HfSnSe2Te2 (space group P-3m1), under uniaxial strain of -1.2% in the [0001] direction; HSE12s; computed band gap 0.00 eV
Rb2CuBi (space group Cmcm); DFT-HSE06; lowest optical phonon at the zone centre (negative if imaginary) 34.57 cm⁻¹
ordered W0.8Mo0.2 (space group Fmmm), +2.4% [010] uniaxial strain, lateral dimensions fixed; EAM (force field) (remark: without LO-TO splitting); highest zone-center phonon 247 cm-1
BaCaPd2Al4 intermetallic (space group Amm2); DFT-r2SCAN; lattice constant a 7.467 Å; lattice constant b 4.261 Å; density 4.574 g/cm³; mean distance to the nearest neighbour 2.673 Å
Sr2YAgS4 (space group P2/m); DFT-PBEsol; formation energy -1.72 eV/atom
MgCd2Zn3Se6 (magnesium cadmium zinc selenide) (space group P3m1); DFT-PBEsol; hole mass (harmonic mean over directions) 0.288 m_e; shear modulus (Hill average) 19.56 GPa; Young's modulus (Hill average) 52.55 GPa; elastic constant C11 81.27 GPa; elastic constant C12 43.68 GPa
Mg2Sc2Ag3 (space group R-3m); PET-MAD-S 1.6 (machine-learned potential); elastic constant C44 15.10 GPa; Poisson's ratio (Hill average) 0.390; longitudinal speed of sound in a polycrystal 3.714 km/s; transverse speed of sound in a polycrystal 1.576 km/s; elastic Debye temperature 193.4 K
MgGa2Se3Te (space group P1), +0.75% uniaxial strain along [010]; DD-RSH-CAM; computed smallest direct gap 2.919 eV
orthorhombic LaGaO3 (space group Pnma), +3% shear strain between [001] and [010]; DD-RSH-CAM; computed smallest direct gap 6.829 eV [measured: unstrained LaGaO3 (orthorhombic perovskite, Pnma): band gap 4.4 eV]
Hf2ZrSSe5 (space group Cm); HSE06+D3; highest zone-centre vibration of the computed cell 299.0 cm⁻¹; energy of mixing from Zr3SSe5 and Hf3SSe5 in the P31m structure 0.713 meV/atom
Zn2Si (zinc silicide) (space group Fm-3m); DFT-PBEsol (remark: doubtful); density of states within about 0.4 eV of the Fermi level 0.267 states/eV per atom
KNaTl2Si2 (potassium sodium thallium silicide) (space group P4mm); PET-OMat-S (machine-learned potential); bulk modulus 23 GPa